Computed values

When Mg₂Hf₅Zr₃Zn₂ (space group No. 44) is calculated with PBEsol, the polycrystalline longitudinal elastic wave velocity vl is 3.980 km/s, the aggregate shear-wave velocity VS is 2.154 km/s and the elastic Debye temperature θD is 260.5 K.